rhombohedral Hf₅Si (space group R32), lattice fixed to that of Ti₅Si by r2SCAN (remark: without LO-TO splitting) => ω_max(Γ) 437 cm^-1
monoclinic Mg₂CdHgZn₂Te₆ (space group P2) by HSE06 (remark: without LO-TO splitting) => ω_max(Γ) 266 cm^-1
rhombohedral Lu₄SiGe₃O₁₄ (space group R-3m) by r2SCAN => static relative permittivity 18.8
tetragonal BaZnGeSi₂ (space group I-4m2) by rev-vdW-DF2 => electronic DOS in a window of about ±0.2 eV centered on the Fermi energy 0.361 states/eV per atom
cubic Cs₂SrFeO₆ (space group Fm-3m) by PBEsol (remark: not the ground state; doubtful) => enthalpy of formation -1.32 eV atom⁻¹
cubic nickel germanate (Ni₂GeO₄) (space group Fd-3m) by r²SCAN+rVV10 => enthalpy of formation -1.55 eV atom⁻¹
monoclinic CrWPt₂ (space group C2/m) by PET-OMat-S (machine-learned potential) => average volume per atom 14.8 A^3/atom
tetragonal SrAgGe₃ (space group I4mm) by r2SCAN => electronic DOS in a window of about ±0.2 eV centered on the Fermi energy 0.257 states/eV per atom
rhombohedral Al₇As₂Sb₅ (space group R3m), uniaxially strained by -1% along [11-20] by PBEsol => calculated E_gap 0.32 eV
monoclinic Cu₅Ag (space group P2/m) by EAM (force field) => Γ-point frequency of the computational cell's topmost phonon branch 244.6 cm^-1
cubic magnesium telluride (MgTe) (space group F-43m) by r2SCAN => Γ-point frequency of the computational cell's topmost phonon branch 238.1 cm^-1
rhombohedral Cs₄HgP₂ (space group R-3m) by PET-OMAD-S (machine-learned potential) => G_H 6.23 GPa, Young's modulus (Voigt–Reuss–Hill average) 16.38 GPa, C11 23.33 GPa, C12 10.36 GPa, C13 8.02 GPa, C33 34.72 GPa
cubic Sr₃GaO (space group Pm-3m) by PBEsol => average volume per atom 26.1 A^3/atom
rhombohedral Al₄P₂AsSb (space group R3m), biaxially strained by +3% in the (0001) plane by HSE06 => calculated lowest direct bandgap 1.282 eV
tetragonal Ti₄AuAg (space group P4/mmm) by EAM (force field) (remark: doubtful: it relaxed to a cell whose proportions differ from the given one's by over 8%) => C44 45.24 GPa, Hill-averaged Poisson ratio 0.375, longitudinal wave velocity of the polycrystalline aggregate 4.307 km s⁻¹, S-wave velocity of the polycrystalline material 1.927 km s⁻¹, Debye temperature (elastic) 247.2 K
rhombohedral SrCu₂Cd (space group R-3m) by SCAN => electronic DOS in a window of about ±0.2 eV centered on the Fermi energy 0.398 states/eV per atom, average Fermi velocity 8.022 10⁵ m/s